Calculated properties

r2SCAN predicts that Sc2Ru5B2As (P4/mbm, No. 127) has an interband ε2 (0.5 eV) of 75, an interband ε2 (0.75 eV) of 33, an interband ε2 (1 eV) of 24, an interband ε2 (1.25 eV) of 17, an interband ε2 (1.5 eV) of 13 and an interband ε2 (2 eV) of 19.
r2SCAN gives Rb3Li2RhF9 (P-3m1, No. 164) a magnetisation of 0.052 T.
r2SCAN predicts that MnAsS (Pmn21, No. 31) has a field gradient Vzz (As) of 28.9 ×10²¹ V/m², a field gradient's asymmetry (As) of 0.04, a quadrupole coupling size (As) of 217 MHz, a highest NQR line (As) of 109 MHz, a field gradient Vzz (S) of 11.9 ×10²¹ V/m² and a field gradient's asymmetry (S) of 0.22.
r2SCAN gives LaPdGa (Pnma, No. 62) an electrons per atom (filled shells, La 5d) of 2.1, a band centre from the Fermi level (filled shells, La 5d) of -2.51 eV, an electrons per atom (filled shells, La 4f) of 0.2, a band centre from the Fermi level (filled shells, La 4f) of -1.94 eV, an electrons per atom (filled shells, Pd 4d) of 9.2 and a band centre from the Fermi level (filled shells, Pd 4d) of -3.54 eV.
r2SCAN predicts that ScCoBN (P4/nmm, No. 129) has a mean interband ε2 from 800 to 2500 nm of 21.
r2SCAN+rVV10 shifted to the HSE06 gap gives BaCaAsCl (R3m, No. 160) a refractive index at 589 nm (across c) of 2.96 and a refractive index at 589 nm (along c) of 2.66.
r2SCAN predicts that Ba2ScIrO6 (Fm-3m, No. 225) has a magnetisation of 0.17 T and a spin polarisation at Fermi level of -100 %.
r2SCAN gives Gd2Ti2O7 (Cmc21, No. 36) an electron density of states mass of 5.6 m_e, an effective density of conduction states at 300 K of 3.3e+20 per cm³, a distance to the next conduction band of its spin of 0.01 eV, a distance to the conduction bottom of the other spin of 0.03 eV, a hole mass of 4.6 m_e and a hole density of states mass of 5.3 m_e.